DFT results

CH3N(ads) → CH3(ads) + N(ads) on Si-terminated tetragonal MoSi2(112) / harmonic transition-state theory on optB88-vdW//rev-vdW-DF2 (remark: the same calculation in rev-vdW-DF2 missed its lab check on barriers; the surface itself rearranges) / log10 of the reverse rate constant in s⁻¹ at 300 °C, per site at unit coverages -10.3
SiH3Cl_ads → SiH3_ads + Cl_ads on silicon-terminated TiSi2(111) with the C54 structure / harmonic transition-state theory on optB88-vdW//rev-vdW-DF2 (remark: the same calculation in rev-vdW-DF2 missed its lab check on barriers) / log10 of the reverse rate constant in s⁻¹ at 300 °C, per site at unit coverages 6.8 / log₁₀ of the surface reaction probability per collision from the gas phase at 300 °C -4.2
the reaction CH2OH* → CHOH* + H* on Si-terminated NbSi2(10-12) / harmonic transition-state theory on rev-vdW-DF2 (remark: this method missed its lab check on barriers; the surface itself rearranges) / log10 of the reverse rate constant in s⁻¹ at 300 °C, per site at unit coverages 6.8
Si2H6* + Cl* → SiH3SiH2* + HCl* on Rh(111) (6.0 Cl/nm² precoverage), surface cell area 1.01 nm² / harmonic transition-state theory on rev-vdW-DF2 (remark: this method missed its lab check on clean surfaces' barriers; a bond is so stretched that an adsorbate may be little more than its pieces; an adsorbed state may be short-lived; the path may rise further; only an estimate, as no saddle converged) / log10 of the reverse rate constant in s⁻¹ at 300 °C, per site at unit coverages -10.8
the reaction CH2NH2* → CHNH2* + H* on Mo/N-terminated β-Mo2N(001) / harmonic transition-state theory on optB88-vdW//rev-vdW-DF2 (remark: the same calculation in rev-vdW-DF2 missed its lab check on barriers) / log10 of the reverse rate constant in s⁻¹ at 300 °C, per site at unit coverages 6.9
decomposition of adsorbed Ta(NH2)F5 to adsorbed Ta(NH2)F4 and adsorbed F on the nitrogen-terminated (10-11) face of ε-TaN / harmonic transition-state theory on r2SCAN+rVV10//rev-vdW-DF2 (remark: the same calculation in rev-vdW-DF2 missed its lab check on barriers; the path may not begin at the reactant's pose; the saddle is mainly another motion than the bond's breaking) / log10 of the reverse rate constant in s⁻¹ at 300 °C, per site at unit coverages -2.4
reaction Ru(acac)(CO)* → Ru(acac)* + CO* on Ru(10-11), acac: acetylacetonate / harmonic transition-state theory on RPBE//rev-vdW-DF2 (remark: close to its periodic image, so may depend on the cell's size) / log10 of the reverse rate constant in s⁻¹ at 300 °C, per site at unit coverages 8.7
BBB(ads) → B2(ads) + B(ads) on Si-terminated tetragonal WSi2(112) / harmonic transition-state theory on RPBE//rev-vdW-DF2 (remark: an adsorbed atom has sunk below the surface; the surface itself rearranges; a lower path, on which other bonds change too, may exist; only an estimate, as no saddle converged) / log10 of the reverse rate constant in s⁻¹ at 300 °C, per site at unit coverages 6.3
the reaction COOH* → CO2* + H* on Si-terminated TaSi2(10-12) / harmonic transition-state theory on optB88-vdW//rev-vdW-DF2 (remark: the same calculation in rev-vdW-DF2 missed its lab check on barriers; the surface itself rearranges) / log10 of the reverse rate constant in s⁻¹ at 300 °C, per site at unit coverages 5.8
the reaction Co(CO)2(NO)* → Co(CO)(NO)* + CO* on Co(0001) / harmonic transition-state theory on optB88-vdW//rev-vdW-DF2 (remark: the same calculation in rev-vdW-DF2 missed its lab check on barriers; a ligand is bound by another atom than usual) / log10 of the reverse rate constant in s⁻¹ at 300 °C, per site at unit coverages 7.4
the reaction Mo(PhEt)2* + O* → Mo(cyclo[C(CHCH3)CHCHCHCHCH])(PhEt)* + OH* on Mo(111), PhEt: ethylbenzene / harmonic transition-state theory on r2SCAN+rVV10//rev-vdW-DF2 (remark: the same calculation in rev-vdW-DF2 missed its lab check on barriers) / log10 of the reverse rate constant in s⁻¹ at 300 °C, per site at unit coverages -19.3
reaction Si2* → 2 Si* on Ni-terminated δ-Ni2Si(100) (axes b < a < c) / harmonic transition-state theory on optB88-vdW//rev-vdW-DF2 (remark: the same calculation in rev-vdW-DF2 missed its lab check on barriers; the surface itself rearranges; the saddle has no imaginary mode on a rigid slab) / log10 of the reverse rate constant in s⁻¹ at 300 °C, per site at unit coverages 9.9
Ir–F bond scission in IrF* to give Ir* and F* on O-modified Ir(211) (11.0 O adatoms per nm²), surface cell area 1.09 nm² / harmonic transition-state theory on rev-vdW-DF2 (remark: this method missed its lab check on clean surfaces' barriers; the layer rearranges into a higher form than its reference, and a lower one may exist; an adsorbed state may be short-lived; the barrier may be too high, as the path starts above the reactants' lowest state; the search may have missed a lower arrangement of the layer) / log10 of the reverse rate constant in s⁻¹ at 300 °C, per site at unit coverages 9.6
HBr* + * → Br* + H* on Al/Sc-terminated Al3Sc(111), with * a surface site / harmonic transition-state theory on RPBE//rev-vdW-DF2 (remark: the saddle is mainly another motion than the bond's breaking) / log10 of the reverse rate constant in s⁻¹ at 300 °C, per site at unit coverages -1.0 / log₁₀ of the surface reaction probability per collision from the gas phase at 300 °C -1.2
Ru(C2H4)Cl3(ads) → RuCl3(ads) + C2H4(ads) on RuAl(100) with Al termination / harmonic transition-state theory on rev-vdW-DF2 (remark: this method missed its lab check on barriers; a bond is so stretched that an adsorbate may be little more than its pieces) / log10 of the reverse rate constant in s⁻¹ at 300 °C, per site at unit coverages 8.1
surface step Si3H8(ads) → SiH3SiHSiH3(ads) + H(ads) on CsCl-structured RuSi(110) with mixed Ru/Si termination / harmonic transition-state theory on optB88-vdW//rev-vdW-DF2 (remark: the same calculation in rev-vdW-DF2 missed its lab check on barriers; a bond is so stretched that an adsorbate may be little more than its pieces; the surface itself rearranges; it probably has a faster way to split) / log10 of the reverse rate constant in s⁻¹ at 300 °C, per site at unit coverages 10.2
Al(CH3O)I(ads) → AlI(ads) + CH3O(ads) on Al3Ta(110) with Al termination / harmonic transition-state theory on RPBE//rev-vdW-DF2 (remark: the surface itself rearranges; the saddle has no imaginary mode on a rigid slab) / log10 of the reverse rate constant in s⁻¹ at 300 °C, per site at unit coverages 12.3
dissociation of adsorbed Co(CH3N(CH2)CH2CH2N(CH3)CH3) into adsorbed Co and adsorbed CH3N(CH2)CH2CH2N(CH3)CH3 on Al/Co-terminated CoAl(110) / harmonic transition-state theory on RPBE//rev-vdW-DF2 (remark: may include the slab's own magnetism; the program warned about an electronic state; DFT didn't follow the whole path; the saddle is mainly another motion than the bond's breaking) / log10 of the reverse rate constant in s⁻¹ at 300 °C, per site at unit coverages 5.9
AlH3Cl* ⟶ AlH3* + Cl* at the Al-terminated (110) facet of γ-phase TiAl / harmonic transition-state theory on optB88-vdW//rev-vdW-DF2 (remark: the same calculation in rev-vdW-DF2 missed its lab check on barriers; the saddle has no imaginary mode on a rigid slab) / log10 of the reverse rate constant in s⁻¹ at 300 °C, per site at unit coverages 10.5
the reaction SiCl3CH2CHCH2* → CH2CHCH2* + SiCl3* on Si-terminated MnP-type RhSi(011) (axes b < a < c) / harmonic transition-state theory on RPBE//rev-vdW-DF2 / log10 of the reverse rate constant in s⁻¹ at 300 °C, per site at unit coverages -3.4 / log₁₀ of the surface reaction probability per collision from the gas phase at 300 °C -18.9
the reaction cyclo[CH2CH2CH2CH2CHCH]* → cyclo[CH2CH2CH2CHCHCH]* + H* on Al-terminated Al3Ti(110) / harmonic transition-state theory on optB88-vdW//rev-vdW-DF2 (remark: the same calculation in rev-vdW-DF2 missed its lab check on barriers; a lower minimum than the products' lies just after the saddle) / log10 of the reverse rate constant in s⁻¹ at 300 °C, per site at unit coverages 5.0
the reaction WI2* → WI* + I* on W(110) / harmonic transition-state theory on RPBE//rev-vdW-DF2 (remark: a pose with a barely broken bond is lower; a lower minimum than the products' lies just after the saddle; the path may not begin at the reactant's pose) / log10 of the reverse rate constant in s⁻¹ at 300 °C, per site at unit coverages 7.4
*AlH(N(CH3)3) → *Al(N(CH3)3) + *H step on nickel (111) / harmonic transition-state theory on RPBE//rev-vdW-DF2 / log10 of the reverse rate constant in s⁻¹ at 300 °C, per site at unit coverages 10.8
reaction Ir(EtCp)(cod)* → Ir(cyclo[C(CHCH3)CHCHCHCH])(cod)* + H* on Al/Ir-terminated IrAl(110), cod: 1,5-cyclooctadiene / harmonic transition-state theory on RPBE//rev-vdW-DF2 / log10 of the reverse rate constant in s⁻¹ at 300 °C, per site at unit coverages 4.2 / log₁₀ of the surface reaction probability per collision from the gas phase at 300 °C -17.2
CH2NH* → CH2* + NH* on Si-terminated PtSi(011) (b < a < c) / harmonic transition-state theory on optB88-vdW//rev-vdW-DF2 (remark: the same calculation in rev-vdW-DF2 missed its lab check on barriers; the surface itself rearranges) / log10 of the reverse rate constant in s⁻¹ at 300 °C, per site at unit coverages 6.1
loss of one I atom from adsorbed SiI2(CH3)2 to the Cu(111) surface, leaving SiI(CH3)2* and I* / harmonic transition-state theory on RPBE//rev-vdW-DF2 (remark: an adsorbate has partly split) / log10 of the reverse rate constant in s⁻¹ at 300 °C, per site at unit coverages -1.2
the reaction Co(CH2CHCH2)(CO)3* → Co(CH2CHCH2)(CO)2* + CO* on Co/Si-terminated CoSi(100) / harmonic transition-state theory on r2SCAN+rVV10//rev-vdW-DF2 (remark: the same calculation in rev-vdW-DF2 missed its lab check on barriers; the slab's lower magnetic state isn't used) / log10 of the reverse rate constant in s⁻¹ at 300 °C, per site at unit coverages -8.3 / log₁₀ of the surface reaction probability per collision from the gas phase at 300 °C 0.0
H loss from cyclo[C(CH2CH3)(SiH)CHCHCHCH]* to the surface, giving cyclo[C(CH2CH3)(Si)CHCHCHCH]* + H*, on Ni/Si-terminated NiSi(111) / harmonic transition-state theory on optB88-vdW//rev-vdW-DF2 (remark: the same calculation in rev-vdW-DF2 missed its lab check on barriers) / log10 of the reverse rate constant in s⁻¹ at 300 °C, per site at unit coverages 4.5
elementary step SiH3SiH2* → SiH3* + SiH2* on CoSi2(110) with mixed Co/Si termination / harmonic transition-state theory on optB88-vdW//rev-vdW-DF2 (remark: the same calculation in rev-vdW-DF2 missed its lab check on barriers; the barrier may be far too high, as the path may not begin at the reactant's lowest pose; an earlier saddle may be higher) / log10 of the reverse rate constant in s⁻¹ at 300 °C, per site at unit coverages 8.2
reaction NH2* + O* → NH* + OH* on Si-terminated Mo3Si(110) / harmonic transition-state theory on RPBE//rev-vdW-DF2 / log10 of the reverse rate constant in s⁻¹ at 300 °C, per site at unit coverages 8.5